AgGeS2 [Pmn21] was studied in DFT-r2SCAN, where its average QTAIM atomic volume of Ag equals 21.4 Å^3, its average QTAIM atomic volume of Ge equals 16.3 Å^3 and its average QTAIM atomic volume of S equals 24.7 Å^3. Ca<sub>2</sub>FeSbO<sub>6</sub> [I4/m] was studied in r2SCAN+U, where its Fe spin moment magnitude (with SOC) equals 4.00 Bohr magnetons. Within DFT-HSE06, LiBSe<sub>3</sub> [P-1] is found to have a calculated bandgap of 2.30 eV. C<sub>14</sub>H<sub>20</sub>O<sub>3</sub>S [C2] was studied in r2SCAN+rVV10, where its energy offset between the first and second valence bands equals 0.00 eV. Mg<sub>6</sub>NiAg<sub>2</sub> [P-62m] was studied in DFT-r2SCAN, where its principal component of the electric field gradient at the nickel site equals 1.16 ×10²¹ V/m², its EFG asymmetry (Ni) equals 0.00, its magnitude of the Ni quadrupole coupling constant equals 4.56 MHz, its max. NQR freq. (Ni) equals 2.28 MHz, its principal component of the electric field gradient at the silver site equals 0.59 ×10²¹ V/m² and its EFG asymmetry (Ag) equals 0.00. CaCoP<sub>2</sub>O<sub>7</sub> [P2<sub>1</sub>/c] was studied in r2SCAN+U, where its principal component of the electric field gradient at the calcium site equals 1.23 ×10²¹ V/m², its EFG asymmetry (Ca) equals 0.55, its magnitude of the Ca quadrupole coupling constant equals 1.21 MHz, its max. NQR freq. (Ca) equals 0.252 MHz, its principal component of the electric field gradient at the cobalt site equals -7.88 ×10²¹ V/m² and its EFG asymmetry (Co) equals 0.88. Within DFT-r2SCAN, La<sub>5</sub>Ir<sub>2</sub>Pt<sub>2</sub> [Cmce] is found to have a N(E<sub>F</sub>) including spin-orbit coupling of 0.50 per eV per atom and a cohesive energy including spin-orbit coupling of 5.63 eV atom⁻¹. Within DFT-r2SCAN, LaEuGe2O7 [C2] is found to have a 5d orbital population per La atom (occupied states) of 1.1, a band center ε_5d − E<sub>VBM</sub> of occupied La states of -2.64 eV, a 4f orbital population per La atom (occupied states) of 0.2, a band center ε_4f − E<sub>VBM</sub> of occupied La states of -1.69 eV, a 5d orbital population per Eu atom (occupied states) of 1.1 and a band center ε_5d − E<sub>VBM</sub> of occupied Eu states of -2.63 eV. Tm<sub>3</sub>Ni<sub>7</sub>B<sub>2</sub> [P6<sub>3</sub>/mmc] was studied in DFT-r2SCAN, where its width of the photon-energy range with hyperbolic dispersion equals 0.00 eV and its mean interband ε″ (800–2500 nm) equals 46. Within DFT-r2SCAN, Y<sub>6</sub>SiSe<sub>5</sub> [C2/m] is found to have a width of the photon-energy range with hyperbolic dispersion of 0.00 eV and a mean interband ε″ (800–2500 nm) of 15. Within DFT-r2SCAN, HfTi<sub>4</sub>N<sub>4</sub> [I4/m] is found to have a density of states at the Fermi level of 0.48 per eV per atom. Within DFT-r2SCAN, Co2Al2Si [P-3m1] is found to have an intraband plasma frequency of 5.00 eV, a root mean square (RMS) electron velocity on the Fermi surface of 4.52 ×10⁵ m/s, a ρ<sub>0λ</sub> product of 9.86 ×10⁻¹⁶ Ω m², a lowest plasma frequency ω<sub>p</sub> of 4.12 eV, a max. plasma freq. of 5.38 eV and a product of resistivity and electron mean free path along the most favourable axis of 8.55 ×10⁻¹⁶ Ω m². Within DFT-r2SCAN, SrIrGa<sub>6</sub> [P4/mmm] is found to have a nearest-neighbour Ga–Ga distance of 2.47 Å, a NN Ir–Ga separation of 2.55 Å and a NN Sr–Ga separation of 3.29 Å. Zr<sub>4</sub>CoAu [P4/mcc] was studied in DFT-r2SCAN, where its principal component of the electric field gradient at the zirconium site equals 7.83 ×10²¹ V/m², its EFG asymmetry (Zr) equals 0.44, its magnitude of the Zr quadrupole coupling constant equals 33.3 MHz, its max. NQR freq. (Zr) equals 9.65 MHz, its principal component of the electric field gradient at the cobalt site equals -0.53 ×10²¹ V/m² and its EFG asymmetry (Co) equals 0.00. Within DFT-r2SCAN, La<sub>2</sub>PtGa<sub>3</sub> [Fmmm] is found to have a N(E<sub>F</sub>) including spin-orbit coupling of 0.79 per eV per atom. C<sub>4</sub>H<sub>6</sub>N<sub>3</sub>NaO<sub>6</sub> [P2<sub>1</sub>/c] was studied in r2SCAN+rVV10, where its principal component of the electric field gradient at the sodium site equals -0.34 ×10²¹ V/m², its EFG asymmetry (Na) equals 0.69, its magnitude of the Na quadrupole coupling constant equals 0.863 MHz and its max. NQR freq. (Na) equals 0.464 MHz. TiOF<sub>2</sub> [C222<sub>1</sub>] was studied in r2SCAN+rVV10 shifted to the HSE06 gap, where its real part of the refractive index for E ∥ a at 589 nm equals 1.90, its refractive index along the b axis at 589 nm equals 1.90 and its refractive index at 589 nm for light polarized along c equals 2.04. KSrP [Pnma] was studied in r2SCAN+rVV10 shifted to the HSE06 gap, where its calculated offset of the absorption onset above the band gap equals 0.25 eV, its direct absorption onset at α = 10 μm⁻¹ equals 3.05 eV, its α at 589 nm (direct transitions only) equals 0.00 per μm and its limiting efficiency of a 0.5-micrometre-thick solar cell based on the direct absorption spectrum equals 10.5 %. Li<sub>3</sub>AmBr<sub>6</sub> [C2] was studied in r2SCAN+rVV10 shifted to the HSE06 gap, where its calculated offset of the absorption onset above the band gap equals 0.14 eV, its direct absorption onset at α = 10 μm⁻¹ equals 6.21 eV, its α at 589 nm (direct transitions only) equals 0.00 per μm and its limiting efficiency of a 0.5-micrometre-thick solar cell based on the direct absorption spectrum equals 6.7 %. Within DFT-r2SCAN, CaPtInSn [C2/m] is found to have a NN Pt–Sn separation of 2.75 Å, a NN Pt–In separation of 2.78 Å and a NN Ca–Pt separation of 3.03 Å. Within DFT-r2SCAN, Sc5Mn [C2/m] is found to have a Sc-3d N(E<sub>F</sub>) per eV per Sc atom of 0.73 and a Mn-3d N(E<sub>F</sub>) per eV per Mn atom of 0.46. La<sub>15</sub>Mg<sub>4</sub>Al [P4/mmm] was studied in DFT-r2SCAN, where its 5d orbital population per La atom (occupied states) equals 2.4, its La 5d-band center vs. E<sub>F</sub> (occupied states) equals -1.01 eV, its 4f orbital population per La atom (occupied states) equals 0.1, its La 4f-band center vs. E<sub>F</sub> (occupied states) equals -0.65 eV, its 3p orbital population per Al atom (occupied states) equals 2.1 and its Al 3p-band center vs. E<sub>F</sub> (occupied states) equals -1.29 eV. Within DFT-HSE06, CsKPdS<sub>2</sub> [Imm2] is found to have a calculated direct gap E<sub>g</sub>^dir of 2.78 eV and a calculated fundamental gap including spin–orbit effects of 2.15 eV. Ti<sub>2</sub>NiPtSn<sub>2</sub> [Pm] was studied in DFT-r2SCAN, where its 3d orbital population per Ti atom (occupied states) equals 2.8, its band center ε_3d − E<sub>VBM</sub> of occupied Ti states equals -1.71 eV, its 3d orbital population per Ni atom (occupied states) equals 8.8, its band center ε_3d − E<sub>VBM</sub> of occupied Ni states equals -2.29 eV, its 5d orbital population per Pt atom (occupied states) equals 8.9 and its band center ε_5d − E<sub>VBM</sub> of occupied Pt states equals -4.10 eV.